DFT-PBEsol gives Ir2Sb2TeS (P21) a ΔE<sub>f</sub> of -0.42 eV/atom.
hybrid DFT (HSE06) predicts that a (11-20)-oriented ordered Mg<sub>0.5</sub>Hg<sub>0.5</sub>S surface (R-3m) (3.9 Å thick layer) has an E<sub>vac</sub> − E<sub>VBM</sub> of 6.87 eV.
hybrid DFT (HSE06) gives a (110)-oriented Au<sub>2</sub>Cu<sub>8</sub>Ge surface (C2/m) (9.6 Å thick layer) a DOS near E<sub>F</sub> (about ±0.2 eV) of 0.279 states/eV per atom.
TM gives an atomically thin sheet of 1T-tantalum carbosulfide (P-3m1) (1-layer-thick film) a work function of 5.37 eV.
hybrid DFT (HSE06) predicts that the (100) surface of CoGe<sub>2</sub> (cobalt digermanide) (C2/m) (3.6 Å thick layer) has a calculated energy band gap of 0.00 eV. As measured, bulk CoGe2 (phase not stated) has a band gap of 0 eV (metallic, no gap).
DFT (r2SCAN) gives W substituting for Nb in PdNb2S6 (C2/m) (1 in 6) (remark: doubtful: it includes the strain energy of another functional's geometry) a substitutional energy of 1.82 eV.
DFT (r2SCAN) predicts that the neutral point defect P<sub>i</sub> in Sc<sub>8</sub>P<sub>3</sub>Te<sub>3</sub>S (R-3m) (periodic cell with 30 atoms) has a DOS near E<sub>F</sub> (about ±0.4 eV) of 0.455 states/eV per atom.
DFT (LDA) gives In<sub>6</sub>GaBi (P4/mmm) a DOS near E<sub>F</sub> (about ±0.4 eV) of 0.456 states/eV per atom.
DFT-PBEsol predicts that Ba2AuN (R-3m) has a lowest zone-centre optic mode frequency (negative when imaginary) of 54.05 cm-1.
MS1 predicts that Ta<sub>6</sub>Nb (R-3) has a DOS near E<sub>F</sub> (about ±0.4 eV) of 1.352 states/eV per atom.
DFT (r2SCAN) gives Zn substituting for Ag (site 3 of 3) in PdNi2Ag3In9 (P3m1) (1 in 9) a DOS near E<sub>F</sub> (about ±0.4 eV) of 0.301 states/eV per atom.
DFT (r2SCAN) predicts that the point defect In<sub>Pd</sub> in CaPdSi (P2<sub>1</sub>/c) (1 in every 8 substituted) has an a-axis lattice constant of 5.893 Å, a b-axis length of 5.732 Å, a unit cell dimension c of 7.859 Å, a ⟨d<sub>NN</sub>⟩ (dopant site, 3-fold coordination) of 2.657 Å and a volume change per atom of 1.884 %.
DFT-PBEsol predicts that the point defect Mg<sub>Zn</sub> (12-fold site) in YPd<sub>4</sub>Zn<sub>8</sub> (C2/m) (1 in every 16 substituted) has a DOS near E<sub>F</sub> (about ±0.4 eV) of 0.439 states/eV per atom.
DFT-PBEsol gives Ba<sub>5</sub>SrTi<sub>4</sub>O<sub>14</sub> (Amm2) an average volume per atom of 13.9 Å^3/atom.
hybrid DFT (HSE06) predicts that Lu<sub>2</sub>Zr<sub>2</sub>O<sub>7</sub> (C2/m) has an average volume per atom of 15.9 Å^3/atom.
DFT-PBEsol gives the (010) surface of Ru3GaAl2 (Cmmm) (6.3 Å film) a DOS near E<sub>F</sub> (about ±0.2 eV) of 1.030 states/eV per atom.
DFT-PBEsol gives a neutral Sn-on-Sb antisite in a sheet of SnBiSbTe4 (28-atom cell, from the pure elements) a formation energy of -0.01 eV.
WC gives a (110)-oriented TiAu<sub>3</sub>Zn<sub>2</sub> surface (P4/mmm) (10.8 Å thick layer) (remark: doubtful) a spin polarization P close to the Fermi level of 18.19 %.
hybrid DFT (HSE06) predicts that a (110)-oriented Y<sub>2</sub>Sc<sub>3</sub> surface (I4/mmm) (4.8 Å thick layer) has a work function of 2.57 eV.
DFT (r2SCAN) predicts that the neutral point defect H<sub>i</sub> in IrPdSi (F-43m) (periodic cell with 48 atoms) has a largest displacement magnitude among host-lattice atoms of 0.091 Å.
DFT (r2SCAN) gives Si substituting for Pb in alpha-PbO2 (Pbcn) (1 in 8) a substitutional energy of -4.13 eV.
PET-OMat-S (machine-learned potential) predicts that the point defect P<sub>Se</sub> (next to 1 Cu) in CsLa<sub>2</sub>CuSe<sub>4</sub> (Cmcm) (1 in every 16 substituted) has a substitutional energy of 1.89 eV.
DFT (r2SCAN) predicts that the point defect Ag<sub>Hg</sub> (site 1 of 2) in BeHg<sub>3</sub>S<sub>4</sub> (I-42m) (1 in every 24 substituted) has a substitutional energy of 0.78 eV.
DFT (r2SCAN) gives a (001) film of ZrMnGe (about 14 Å thick (on the ordered crystal's own axes), with Ta for the outermost Zr) a DOS near E<sub>F</sub> (about ±0.2 eV) of 0.516 states/eV per atom, a spin polarization P close to the Fermi level of -18.38 % and a max. atomic spin moment m<sub>s</sub> of 3.408 Bohr magnetons.
DFT-PBEsol predicts that MoGeO2 (R-3m) has a DOS near E<sub>F</sub> (about ±0.2 eV) of 0.335 states/eV per atom, an average Fermi velocity of 6.224 10⁵ m/s, a G<sub>VRH</sub> of 82.91 GPa, an E<sub>VRH</sub> of 212.0 GPa, a C<sub>11</sub> of 308.2 GPa and a C<sub>12</sub> of 113.3 GPa.
DFT (r2SCAN) predicts that an atomically thin sheet of ordered MoSe<sub>1.6</sub>Te<sub>0.4</sub> has an E<sub>vac</sub> − E<sub>VBM</sub> of 5.40 eV.
DFT (r2SCAN) predicts that Zn<sub>2</sub>InAl<sub>3</sub>O<sub>8</sub> (R-3m) has an a-axis lattice constant of 5.785 Å and a unit cell dimension c of 14.82 Å.
hybrid DFT (HSE06) gives a (11-20)-oriented Ta<sub>2</sub>CN surface (P-6m2) (4.5 Å thick layer) a work function of 4.10 eV.
DFT (LDA) predicts that the point defect Rh<sub>Ti</sub> in TiAu<sub>2</sub> (I4/mmm) (1 in every 9 substituted) (remark: doubtful: it includes the strain energy of another functional's geometry) has a substitutional energy of 2.20 eV.
HISS predicts that a (010)-oriented MgIn<sub>3</sub>Sn<sub>2</sub> surface (Cmmm) (7.1 Å thick layer) has a calculated energy band gap of 0.00 eV.
DFT (r2SCAN) gives the neutral point defect Pd<sub>Zr</sub> in LaZrPd<sub>6</sub> (P4/mmm) (32-atom simulation cell, with respect to the elemental phases) a formation energy of 3.53 eV.
DFT (r2SCAN) gives the point defect Y<sub>Ca</sub> in Ca<sub>2</sub>IrSn<sub>8</sub> (P4/mmm) (1 in every 8 substituted) a substitutional energy of -0.13 eV.